DFT results

Task: estimate the DFT (r2SCAN) result for a neutral Al-on-Ag antisite in Ag2CuAl2 (space group R-3m) (35-atom cell).
Answer: mean outward shift of the defect site's first shell of neighbours -0.021 Å and largest shift of a host atom 0.027 Å

Q: What does DFT (r2SCAN) give for CdSeO4 (space group Pmn21)?
A: The formation energy is -1.00 eV/atom.
In experiments on CdSeO4 (phase not stated), the formation enthalpy is -151.3 kcal/mol (298 K).

Q: What does r2SCAN+rVV10+SOC give for Sn5PbSiO8 (space group P1) (close pair) (remark: doubtful: it includes the strain energy of another functional's geometry)?
A: The interaction energy of the pair (negative for attraction) is -0.117 eV.

Task: estimate the r2SCAN+rVV10 result for Ti2Nb6GaB7 (space group #8) (far pair).
Answer: density of states within about 0.4 eV of the Fermi level 0.286 states/eV per atom and interaction energy of the pair (negative for attraction) 0.028 eV